| Formula | Space group | System | Theory | net spin moment [μB per atom] |
|---|---|---|---|---|
| SnCo2Ni5 | #139 | P = 5 GPa | r2SCAN meta-GGA | 0.75 |
| CrRu2ZnCd | Pmmn | on the lattice of CrRu2ZnGa | DFT (PBEsol) | 0.08 |